Task: estimate the HSE result for S_C–B_C in diamond (carbon) (charge 0, spin 1/2, about Cs symmetry, nucleus: C with 4 C at 1.53 to 1.56 Å, 2.98 Å from the atom with the most spin, mean of 2 alike).
Answer: smallest-magnitude principal component of the carbon-13 HFC tensor 26.9 MHz, intermediate-magnitude principal value of the ¹³C hyperfine tensor 26.9 MHz, principal ¹³C hyperfine coupling constant of largest magnitude 29.3 MHz and part of the ¹³C hyperfine constant a_iso due to core-electron spin polarization 0.33 MHz

Q: What does HSE give for Mg_Si–Ga_Si in 4H-carborundum (4H polytype, charge 0, spin 3/2, on the hexagonal site of Si and the quasi-cubic site of Si, about Cs symmetry, nucleus: C with 2 Si at 1.82 Å, 1 Ga at 1.99 Å and 1 Mg at 2.08 Å, with the most spin)?
A: The smallest-magnitude principal component of the carbon-13 HFC tensor is -1.60 MHz, the intermediate-magnitude principal value of the ¹³C hyperfine tensor is -2.73 MHz, the principal ¹³C hyperfine coupling constant of largest magnitude is 46.8 MHz and the part of the ¹³C hyperfine constant a_iso due to core-electron spin polarization is -20.6 MHz.

Q: What does HSE give for Sr_Hf–C_O in monoclinic hafnium dioxide in #14 (charge -1, spin 1/2, on the O site with 3 Hf at a mean 2.08 Å, about C1 symmetry, nucleus: C with 1 O at 1.47 Å and 2 Hf at 2.15 to 2.25 Å, part of the defect and with the most spin)?
A: The smallest-magnitude principal component of the carbon-13 HFC tensor is 9.00 MHz, the intermediate-magnitude principal value of the ¹³C hyperfine tensor is 15.1 MHz, the principal ¹³C hyperfine coupling constant of largest magnitude is 205 MHz and the part of the ¹³C hyperfine constant a_iso due to core-electron spin polarization is -72.8 MHz.

Task: estimate the HSE result for C on O's site next to Fe on Ga's site in β-Ga2O3 in C2/m (charge +3, spin 2, on the Ga site with 6 O at a mean 2.00 Å and the O site with 3 Ga at a mean 1.87 Å, about Cs symmetry, nucleus: C with 3 O at 1.29 Å and 1 Fe at 2.49 Å, part of the defect, 2.49 Å from the atom with the most spin).
Answer: smallest-magnitude principal component of the carbon-13 HFC tensor 1.22 MHz, intermediate-magnitude principal value of the ¹³C hyperfine tensor -1.57 MHz, principal ¹³C hyperfine coupling constant of largest magnitude -1.69 MHz and part of the ¹³C hyperfine constant a_iso due to core-electron spin polarization 0.32 MHz

Q: What does HSE give for Mg_Hf–C_O in ordered Hf0.5Zr0.5O2 in #7 (polar orthorhombic phase, Hf and Zr in alternate (001) planes, charge +1, spin 1/2, on the O site with 2 Hf and 1 Zr at a mean 2.11 Å, about C1 symmetry, nucleus: C with 2 O at 1.38 to 1.41 Å, 1 Mg at 2.23 Å and 1 Hf at 2.26 Å, part of the defect and with the most spin) (remark: this charge is never the stable one)?
A: The smallest-magnitude principal component of the carbon-13 HFC tensor is 9.21 MHz, the intermediate-magnitude principal value of the ¹³C hyperfine tensor is 12.0 MHz, the principal ¹³C hyperfine coupling constant of largest magnitude is 194 MHz and the part of the ¹³C hyperfine constant a_iso due to core-electron spin polarization is -68.8 MHz.

Task: estimate the HSE result for Ti_Al–C_N in aluminium nitride (AlN) (charge -1, spin 1/2, about Cs symmetry, nucleus: C with 3 Al at 1.89 to 1.92 Å and 1 Ti at 1.93 Å, part of the defect, 1.93 Å from the atom with the most spin).
Answer: smallest-magnitude principal component of the carbon-13 HFC tensor -9.31 MHz, intermediate-magnitude principal value of the ¹³C hyperfine tensor -13.1 MHz, principal ¹³C hyperfine coupling constant of largest magnitude -13.5 MHz and part of the ¹³C hyperfine constant a_iso due to core-electron spin polarization 3.57 MHz

Q: What does HSE give for v_Ge–C_Ge in germanium (Ge) (at the measured lattice, charge -3, spin 1/2, about Cs symmetry, nucleus: C with 3 Ge at 1.99 to 2.00 Å, part of the defect and with the most spin)?
A: The smallest-magnitude principal component of the carbon-13 HFC tensor is 44.7 MHz, the intermediate-magnitude principal value of the ¹³C hyperfine tensor is 44.9 MHz, the principal ¹³C hyperfine coupling constant of largest magnitude is 203 MHz and the part of the ¹³C hyperfine constant a_iso due to core-electron spin polarization is -64.6 MHz.